First-principles data

Calculations on a surface Cu atom (bonded to H and 9 Cu; 0.1 Å above the adsorbate-free surface's top heavy atom; one of 3 alike) beside the adsorbed product of the step BH3 → BH2* + H* on pristine copper (111) substrate (adsorbate coverage of 1.14 per nm²) with RPBE ΔSCF on r2SCAN+rVV10 geometries (remark: its lab check passed, but had no case like this; the product may have lower forms) yield a Cu 2p3/2 core-level binding energy relative to EF (calibrated against one experimental peak) of 932.70 eV and a copper 2p3/2 core-electron binding energy shift (ΔCEBE) from the same level in the substrate of -0.11 eV.